Al₂O₃/GaN(0001), Ga atom (bonded to 2 O at 1.84 to 1.97 Å and 2 N at 1.94 to 1.95 Å; 2.1 Å from the defect's centre; 0.3 Å into the GaN from the interface at the Ga face (0001) of GaN) at interstitial H (charge +1; 1.3 Å into the GaN from the interface at the Ga face (0001) of GaN) in a stack; HSE06 (remark: one small model of the interface; the glass has partly ordered); q_IAO(Ga) in the ground state 0.98 e
Al2O3 on Ga-terminated GaAs(001), Ga atom (bonded to 1 O at 1.82 Å and 2 As at 2.37 to 2.38 Å; 0.0 Å from the defect's centre; 0.9 Å into the GaAs from the interface) at a Ga dangling bond (backed by two As and one O) (charge +1; 0.9 Å into the GaAs from the interface) in a stack; HSE06 (remark: one small model of the interface); q_IAO(Ga) in the ground state 0.59 e